When Au_Zn in zinc-blende ZnS (net spin 2 μB at charge +1 and 1 μB at charge 0) is calculated with HSE06 (remark: such energies were too low in their lab check), the vertical emission energy if radiative (electron capture at charge +1) is 2.90 eV, the vertical photoionization energy (electron release from charge 0) is 3.35 eV and the vertical photoionization energy (hole release from charge +1) is 0.48 eV.

When Sc_Sn in tetragonal rutile SnO2 (net spin 2 μB at charge +1 and 1 μB at charge 0) is calculated with HISS (remark: such values missed their lab check), the vertical emission energy if radiative (electron capture at charge +1) is 1.61 eV and the vertical photoionization energy (hole release from charge +1) is 2.44 eV.

When Cr_La in hexagonal La2O3 [P-3m1] (net spin 2 μB at charge +1 and 3 μB at charge 0) is calculated with HSE06 (remark: the host also self-traps holes; such energies were too low in their lab check), the vertical emission energy if radiative (hole capture at charge 0) is 1.23 eV and the vertical photoionization energy (hole release from charge +1) is 4.51 eV.

We ran HISS on O_As in GaAs (net spin 0 μB at charge +1 and 1 μB at charge 0) (remark: one charge is never the lowest (negative U); such values missed their lab check) and found that its vertical emission energy if radiative (electron capture at charge +1) is 0.12 eV, its vertical photoionization energy (electron release from charge 0) is 0.99 eV, its vertical emission energy if radiative (hole capture at charge 0) is 0.73 eV and its vertical photoionization energy (hole release from charge +1) is 1.60 eV.